DFT results

Calculations on the reaction N-H* + Hf(NMe2)4 → N-Hf(NMe2)3* + HNMe2 (Hf(NMe2)4 = tetrakis(dimethylamido)hafnium) at a full inhibitor layer of (dimethylamino)trimethylsilane (bound by SiMe3(NMe2) + H* → SiC3H9* + C2H7N; 2.5 per nm²) on amorphous Si2N2O surface terminated with 1.7 NH2, 3.4 OH and 3.4 NH groups per nm² (1.18 nm² supercell) with rev-vdW-DF2//r2SCAN+rVV10 (remark: not checked against measurements; its edge-sharing tetrahedra may be unusually reactive; one patch of a glass that a learned potential made; the slab has a lower form) yield an apparent barrier (transition state vs. separated reactants) of 1.49 eV, a ΔE‡ (from the adsorbed state) of 2.04 eV, a change in transition-state energy due to the inhibitor (inhibited − uninhibited, most favorable site on each) of 2.34 eV, a reaction energy with the products still adsorbed, referenced to the separated reactants of 1.19 eV and a ΔE_rxn (separated reactants → separated products) of 1.11 eV.
Calculations on the reaction RuO4 → RuO4* (between the inhibitors) at a full inhibitor layer of butanoic acid (bound by nPrCOOH → C4H7O2* + ½ H2; 6.3 per nm²), less one molecule per cell, on bare Ru(0001) (1.57 nm² cell) with r2SCAN+rVV10 (remark: not checked against measurements; the inhibitors move aside, over an unknown barrier; the top may be a constrained point on the way into the layer) yield an apparent barrier (transition state vs. separated reactants) of -0.47 eV.
Calculations on the reaction Co(CO)3(NO) → Co(CO)3* + NO* on bare (100) face of TiN (1.16 nm² supercell) with r2SCAN+rVV10 (remark: this method missed its lab check on barriers; the saddle may be that of another motion) yield an apparent barrier (transition state vs. separated reactants) of -1.32 eV.
With optB88-vdW//r2SCAN+rVV10, we obtain for the reaction O-H* + WOCl4 → O-WOCl3* + HCl at a full inhibitor layer of aniline (bound by aniline + OH* → C6H6N* + H2O; 4.5 per nm²) on a-Al2O3 with an OH site density of 7.2 sites/nm² (1.11 nm² supercell) (remark: not checked against measurements; from a constrained structure, not a true saddle; its electronic state is in doubt; one patch of a glass that a learned potential made; the slab has a lower form) an apparent barrier (transition state vs. separated reactants) of 3.62 eV, a ΔE‡ (from the adsorbed state) of 4.30 eV and a change in transition-state energy due to the inhibitor (inhibited − uninhibited, most favorable site on each) of 4.91 eV.
Calculations on the reaction [C4H12NSi]* + CoCp(CO)2 → [C4H12NSi]Co(C5H5)(CO)* + CO (CoCp(CO)2 = dicarbonyl(cyclopentadienyl)cobalt) at a full inhibitor layer of bis(dimethylamino)dimethylsilane (bound by SiMe2(NMe2)2 + H* → SiC4H12N* + C2H7N; 2.1 per nm²), less one molecule per cell, on a-SiO2 with an OH site density of 4.1 sites/nm² (1.45 nm² supercell) with optB88-vdW//r2SCAN+rVV10 (remark: not checked against measurements; one patch of a glass that a learned potential made; the reference layer relaxed to a lower form; the slab has a lower form) yield an apparent barrier (transition state vs. separated reactants) of 1.10 eV, a ΔE‡ (from the adsorbed state) of 1.97 eV, a reaction energy with the products still adsorbed, referenced to the separated reactants of 0.97 eV and a ΔE_rxn (separated reactants → separated products) of 1.17 eV.
Calculations on the reaction O-[C6H15Si]* + Hf(NMe2)4 → O-Hf(NMe2)3* + [C6H15Si]NMe2 (Hf(NMe2)4 = tetrakis(dimethylamido)hafnium) at a full inhibitor layer of butyl(dimethylamino)dimethylsilane (bound by SiMe2(nBu)(NMe2) + H* → SiC6H15* + C2H7N; 2.5 per nm²), less one molecule per cell, on a-HfO2 with an OH site density of 6.7 sites/nm² (1.19 nm² supercell) with HSE06-D3(BJ)//r2SCAN+rVV10 (remark: not checked against measurements; from a constrained structure, not a true saddle; one patch of a glass that a learned potential made) yield an apparent barrier (transition state vs. separated reactants) of 1.26 eV and a ΔE‡ (from the adsorbed state) of 1.90 eV.
With r2SCAN+rVV10, we obtain for the reaction [C3H4F3S]* + HfCl4 → Cl* + [C3H4F3S]HfCl3 at a full inhibitor layer of CF3C2H4SH (bound by CF3C2H4SH → C3H4SF3* + ½ H2; 6.1 per nm²) on bare W(110) (1.48 nm² cell) (remark: not checked against measurements; a structure isn't fully relaxed; from a constrained structure, not a true saddle) an apparent barrier (transition state vs. separated reactants) of 4.29 eV and a ΔE‡ (from the adsorbed state) of 4.65 eV.
With r2SCAN+rVV10, we obtain for the reaction Ru(EtCp)2 → C14H17Ru* + H* (by C-H scission; Ru(EtCp)2 = bis(ethylcyclopentadienyl)ruthenium) at a full inhibitor layer of 1,2-ethanedithiol (bound by ethanedithiol → C2H5S2* + ½ H2; 6.1 per nm²), less one molecule per cell, on bare Cu(111) (1.48 nm² cell) (remark: not checked against measurements; the inhibitors move aside, over an unknown barrier; the reference layer relaxed to a lower form) an apparent barrier (transition state vs. separated reactants) of 0.97 eV, a ΔE‡ (from the adsorbed state) of 1.81 eV, a change in transition-state energy due to the inhibitor (inhibited − uninhibited, most favorable site on each) of 1.02 eV and a reaction energy with the products still adsorbed, referenced to the separated reactants of 0.60 eV.
With optB88-vdW//r2SCAN+rVV10, we obtain for the reaction O-H* + Hf(NMe2)4 → O-Hf(NMe2)3* + HNMe2 (Hf(NMe2)4 = tetrakis(dimethylamido)hafnium) at a full inhibitor layer of bis(dimethylamino)dimethylsilane (bound by SiMe2(NMe2)2 + H* → SiC4H12N* + C2H7N; 2.8 per nm²) on (0001) surface of wurtzite CoO bearing 5.7 bridging OH groups per square nanometre, representing cobalt native oxide (1.40 nm² supercell) (remark: not checked against measurements; from a constrained structure, not a true saddle; this method nearly closes the oxide's gap) an apparent barrier (transition state vs. separated reactants) of 5.05 eV and a ΔE‡ (from the adsorbed state) of 5.90 eV.
Calculations on the reaction AlCl3 → AlCl2* + Cl* at a full inhibitor layer of butanethiol (bound by BuSH → C4H9S* + ½ H2; 5.9 per nm²), less one molecule per cell, on bare Mo(110) surface (1.54 nm² supercell) with optB88-vdW//r2SCAN+rVV10 (remark: not checked against measurements; the top may be a constrained point on the way into the layer) yield an apparent barrier (transition state vs. separated reactants) of 0.01 eV and a change in transition-state energy due to the inhibitor (inhibited − uninhibited, most favorable site on each) of 2.42 eV.
Calculations on the reaction MoCl5 → MoCl4* + Cl* at a full inhibitor layer of bis(dimethylamino)dimethylsilane (bound by SiMe2(NMe2)2 + H* → SiC4H12N* + C2H7N; 2.0 per nm²), less one molecule per cell, on amorphous MoO3 with 4.1 OH per nm² (a model of molybdenum's native oxide) (1.46 nm² cell) with rev-vdW-DF2//r2SCAN+rVV10 (remark: not checked against measurements; one patch of a glass that a learned potential made; the reference layer relaxed to a lower form; the top may be a constrained point on the way into the layer) yield an apparent barrier (transition state vs. separated reactants) of -0.52 eV, a ΔE‡ (from the adsorbed state) of 0.72 eV and a change in transition-state energy due to the inhibitor (inhibited − uninhibited, most favorable site on each) of 0.23 eV.
With HSE06-D3(BJ)//r2SCAN+rVV10, we obtain for the reaction MoH2(C5H5)* + H2 → MoH3* + CpH on amorphous Si3N4 with 4.3 NH2 and 4.3 NH per nm², carrying the product of N-H* + MoCp2H2 → N-MoH2(C5H5)* + CpH (1.16 nm² cell) (remark: not checked against measurements; a lower path may exist; its edge-sharing tetrahedra may be unusually reactive; one patch of a glass that a learned potential made; the slab has a lower form) an apparent barrier (transition state vs. separated reactants) of 0.49 eV.